Computed values

Compound, System, Functional, Remark, "E_TS − E(site⁰) − E(H2, gas) [eV]"
a-ZrO2/a-Al2O3 interface with a nearby oxygen vacancy, "0.6 Å into the amorphous ZrO2 from interface 1, total charge 0, reaction: the O vacancy + H2 → 2 H on its cations", r2SCAN, "one path at one site in one model; the H2 is bound to the site; an end point may not be fully relaxed; more than one step, with one saddle converged; not checked against measurements", 0.49